Simulation summary

Q: What does HISS give for an O vacancy with added H near the interface of SiO2 on Si0.75Ge0.25(001) strained to Si (5.6 Å into the amorphous SiO2 from interface 1) (remark: one site in one model; shallow levels aren't counted)?
A: The charge state with minimum formation energy at the Si0.75Ge0.25 VBM is 1 e and the thermodynamically stable charge state at EF = E_CBM in Si0.75Ge0.25 is 0.00 e.

Q: What does HISS give for Cu on Si's site near the interface of pseudomorphic Si0.75Ge0.25 on Si(001) (2.0 Å into the Si from interface 1, at a site bonded to 4 Si) (remark: one site in one model; shallow levels aren't counted)?
A: The charge state with minimum formation energy at the Si0.75Ge0.25 VBM is 0.00 e and the thermodynamically stable charge state at EF = E_CBM in Si0.75Ge0.25 is -2 e.